compound	symmetry	system	functional	remark	result
tetragonal magnesium fluoride	P4₂/mnm	mode I cleavage on (110), tetragonal rutile crystal structure	r2SCAN meta-GGA	this method missed its lab check; leaves out plastic flow and lattice trapping	minimum Griffith mode-I fracture toughness over crack-front directions 0.464 MPa m^0.5; ideally brittle (Griffith) mode I toughness, maximised over crack front orientation 0.543 MPa m^0.5
Pt(110) surface carrying 6.9 adsorbed chlorine atoms per nm², with no termination before adsorption	-	removal of one surface atom as PtCl(g), simulation cell with a 0.87 nm² cross-section parallel to the surface	r2SCAN+rVV10	not checked against measurements; an upper bound; its electronic state is in doubt	E_rem, lowest value among the sites found, any ligands sourced from the surface 5.50 eV
short-circuited TiN(001)/KNbO₃(001)/TiN(001) heterostructure with KNbO₃ in the tetragonal P4mm phase	-	17 cation planes thick, ending in NbO2, rock-salt TiN strained to fit the film, abrupt single-domain model, planes counted from the interface that the polarization points away from	r2SCAN+rVV10	not checked against measurements; the electrode is strained by up to 6.0%	cation ⟨q_Bader⟩ in cation layer 7 2.84 e; cation ⟨q_Bader⟩ in cation layer 8 0.83 e; cation ⟨q_Bader⟩ in cation layer 9 2.84 e; cation ⟨q_Bader⟩ in cation layer 10 0.83 e; cation ⟨q_Bader⟩ in cation layer 11 2.84 e; cation ⟨q_Bader⟩ in cation layer 12 0.83 e
Hf₀.₅Zr₀.₅O₂ with the monoclinic P21/c structure, Co acceptors on 9.38% of the cation sublattice, O-site vacancies (4.69%) providing charge compensation	-	no applied stress, one SQS realization with cell contents Zr₁₅Hf₁₄Co₃O₆₁	HSE06 hybrid DFT	not checked against measurements	⟨ε_∞⟩ 4.30